Simulation summary

hexagonal TaSi₂ [P6₂22], beryllium-for-silicon substitution
functional: DFT (r2SCAN)
remark: not checked against measurements
heat of solution of beryllium (references: bulk Be and bulk Si): 0.43 eV

reaction SiCl₄* → SiCl₃* + Cl* on Si-terminated CoSi₂(111) precovered with 3.4 (EtCp) per nm², surface cell area 1.49 nm²
functional: r²SCAN+rVV10//rev-vdW-DF2
remark: the same calculation in rev-vdW-DF2 missed its lab check on clean surfaces' barriers; the layer has a lower arrangement that the search missed; the barrier may be too low, as DFT didn't follow the whole path
reaction barrier measured from the adsorbed reactant: 1.94 eV
transition-state energy referenced to the vapour-phase reactant: 1.55 eV